First-principles data

## gas-phase reaction Nb(O)H3 → Nb(O)H2 + H
PBE0-D3(BJ) results
Nb-H bond distance to the departing ligand in the reactant complex: 1.772 Å
summed Wiberg-Mayer bond order to the departing ligand: 0.89
inverse compliance constant of the breaking bond: 191 N/m
Q_Bader(L), L = leaving ligand, reactant geometry: -0.45 e
bond snapping energy (electronic, unrelaxed fragments): 292 kJ/mol